First-principles data

With rev-vdW-DF2//r2SCAN+rVV10, we obtain for COS-adsorbed α-quartz SiO2 (0001) surface, 9.7 geminal silanol groups/nm² (coverage 0.70 per nm², intact) (remark: the same calculation in r2SCAN+rVV10 missed its lab check) an E_slab+ads − E_slab − E_ads,free of -0.19 eV.